Calculated properties

tetragonal Ca-Rh-Al compound CaRh2Al (space group P4/mmm)
functional: DFT-r2SCAN
⟨V_Bader⟩(Ca): 12.2 Å³
⟨V_Bader⟩(Rh): 23.2 Å³
⟨V_Bader⟩(Al): 6.1 Å³

rhombohedral Ca-Zn-Al compound Ca2Zn15Al2 (space group R-3m)
functional: DFT-r2SCAN
⟨V_Bader⟩(Ca): 13.9 Å³
⟨V_Bader⟩(Zn): 16.3 Å³
⟨V_Bader⟩(Al): 15.1 Å³